Ni3 cluster adsorbed on the bare TiN(111) surface with Ti termination, lowest-energy geometry found, no chemical reaction with the support; PBEsol (remark: the same calculation in r2SCAN+rVV10 missed its lab check; the program warned about an electronic state; the slab's magnetism may be an artefact); binding energy per atom relative to isolated adatoms (positive = bound) 0.24 eV; dissociation energy for loss of one atom as an isolated adatom 0.48 eV; energy per atom relative to the bulk metal 0.02 eV; average binding energy per atom of the supported cluster, free-atom reference (positive = bound) 5.43 eV
gaseous CdO, name: cadmium monoxide; ωB97X-D3(BJ) (remark: the neutral has a lower form); E_ZPE 0.030 eV; harmonic frequency 488 1/cm
substrate-free 1L 2H-WSe2 containing an intralayer Ti interstitial; r2SCAN+rVV10; favored charge state with the Fermi energy at the gap centre 0.00 e
MgIn [P4/mmm]; RPBE (remark: not checked against measurements); (ħω_p,a)² 91.6 eV²; c-axis Drude plasma energy squared 77.3 eV²
solid Zn(Me)2, 4 formula units per primitive cell of the P21/c molecular crystal; PBE0-D4//rev-vdW-DF2 (remark: the same calculation in rev-vdW-DF2 missed its lab check on differences between like compounds; melting and decomposition are ignored; this method overstates metal-organics' vapor pressures, on average over tenfold); log₁₀(P_sat/Pa) at -150 °C -4.3; log₁₀(P_sat/Pa) at -100 °C 0.8; log₁₀(P_sat/Pa) at -50 °C 3.5; log₁₀(P_sat/Pa) at 25 °C 5.9; temperature at which the vapour pressure of the solid reaches 1 Torr 194 K
MeOH adsorbed on Ir(111), with a quarter layer of O in fcc hollows (2×2), molecular adsorbate, areal density 0.98 nm⁻²; r2SCAN+rVV10; shortest O_ads–Ir_surf bond distance 2.20 Å; shortest O-H···O hydrogen bond length, from the adsorbate's H to the acceptor 2.15 Å; largest change in C–O bond distance upon adsorption 0.026 Å; largest change in O–H bond distance upon adsorption 0.011 Å; largest change in C–H bond distance upon adsorption -0.009 Å
formation of MoO(NH2)Cl* and HCl* from MoO(HCl)(NH2)Cl* on the Mo/N-terminated (001) facet of β-phase Mo2N; r2SCAN+rVV10//rev-vdW-DF2 (remark: this method puts whole depositions too far uphill); reaction energy at infinite separation of the adsorbed species -0.35 eV
clean W(110), reaction [S]* + HfI4 → I* + [S]HfI3* at a full inhibitor layer of butanethiol (bound by BuSH → C4H9* + S* + ½ H2; 2.7 per nm²), 1.48 nm² slab cell, gas phase at 10 Pa; transition-state theory on rev-vdW-DF2//r2SCAN+rVV10 (remark: not checked against measurements; the product can fall back, so it assumes a further step that takes 1 s; with estimated vibrations); log10 of net reaction events per site per second at 150 °C, disregarding competing reactions -7.2; log10 of net reaction events per site per second at 250 °C, disregarding competing reactions -8.6; log10 of net reaction events per site per second at 350 °C, disregarding competing reactions -9.5
clean Ru(0001), I atom (in I3Ti; bonded to Ti, and to 3 Ru of the surface; one of 3 alike) of reacted TiI4 (split into I3Ti (on Ru) and I (on Ru)), at a coverage of 0.99/nm²; r2SCAN ΔSCF on r2SCAN+rVV10 geometries (remark: not checked against measurements; other products may be lower); core-level I 3d5/2 binding-energy shift (relative to I bonded to Ti in gaseous titanium tetraiodide, after adding the adsorbate-free surface's work function) -0.80 eV; initial-state part of the I 3d5/2 shift (relative to I bonded to Ti in gaseous titanium tetraiodide, after adding the adsorbate-free surface's work function) 1.58 eV; final-state (screening) part of the I 3d5/2 shift (relative to I bonded to Ti in gaseous titanium tetraiodide, after adding the adsorbate-free surface's work function) -2.38 eV
SiH2Br2 on clean Cu(111), molecular adsorbate, areal density 1.14 nm⁻²; r2SCAN+rVV10 (remark: at best metastable, as a reacted form is lower in r2SCAN+rVV10); shortest Br_ads–Cu_surf bond distance 2.79 Å; shortest Si_ads–Cu_surf bond distance 2.29 Å; shortest H_ads–Cu_surf bond distance 1.63 Å; largest change in Si–H bond distance upon adsorption 0.205 Å; largest change in Br–Si bond distance upon adsorption 0.083 Å
o-HfO2 (Pca2₁, polar) with 1.56% of O sites vacant and uncompensated, (001) film at -2% biaxial strain, Hf32O63 cell, uniform polarization reversal through the tetragonal structure; LDA (remark: the same calculation in r2SCAN+rVV10 missed its lab check; real films switch at far lower fields); Ec,int from the path's maximum slope, forward direction 19.4 MV/cm; intrinsic coercive field for backward switching, from the steepest slope of the energy path 19.4 MV/cm
reaction MoI4(g) + 4/3 BH3(g) → Mo(s) + 4/3 BI3(g) + 2 H2(g); optB88-vdW//rev-vdW-DF2 (remark: this method missed its lab check, putting depositions too far uphill); reaction energy (electronic) -0.99 eV; Gibbs free energy of reaction at 200 °C and 1 bar partial pressure of each gas -1.46 eV; Gibbs free energy of reaction at 300 °C and 1 bar partial pressure of each gas -1.53 eV; Gibbs free energy of reaction at 400 °C and 1 bar partial pressure of each gas -1.60 eV
(101) face of alpha-cristobalite SiO2 carrying 4.9 hydroxyls per square nanometre as single silanols, C atom (in C4H10AlO4; bonded to 3 H and O) of the adsorbed product of the step O-AlMe(OiPr)* + O3 → O-Al(OiPr)(OOOMe)* (earlier: AlMe2(OiPr) monomer binds at O-H and loses Me as CH4), at a coverage of 0.61/nm²; PBEsol ΔSCF on r2SCAN+rVV10 geometries (remark: its lab check passed, but had no case like this; the product may have lower forms); C 1s XPS binding energy referred to the vacuum level of the surface before adsorption and calibrated to a single measured peak 292.56 eV
zinc-blende Ge0.5Si0.5, Ru_Si center, ordered host, 1×10²⁰ defects per cm³ in charge state 0; HSE06 (partly with r2SCAN force constants) + T-matrix and Boltzmann transport (remark: the same calculation in r2SCAN missed its lab check; from a small supercell, whose images affect the defect strongly; the real, disordered material conducts heat much less well); average inverse phonon lifetime due to defects at 0.5 THz 0.014 ns⁻¹; average inverse phonon lifetime due to defects at 1 THz 0.29 ns⁻¹; average inverse phonon lifetime due to defects at 1.5 THz 2.6 ns⁻¹; average inverse phonon lifetime due to defects at 2 THz 50 ns⁻¹; average inverse phonon lifetime due to defects at 3 THz 71 ns⁻¹; average inverse phonon lifetime due to defects at 4 THz 58 ns⁻¹
near-interface Ge dangling bond with three O back-bonds at GeO2/Ge(001), 3.7 Å into the amorphous GeO2 from interface 2, total charge +1, reaction: Ge-H + H on an anion → bare Ge + H2; HSE06 (remark: one path at one site in one model; not checked against measurements); forward barrier height 1.49 eV; reverse energy barrier 0.04 eV; reaction energy ΔEr (EFS − EIS) 1.44 eV
lone Ir ad-atom directly on RuAl(110), with no layer in between; rev-vdW-DF2 (remark: the same calculation in r2SCAN+rVV10 missed its lab check on metal adatoms); adsorption energy referenced to the isolated gas-phase atom (negative if bound) -6.353 eV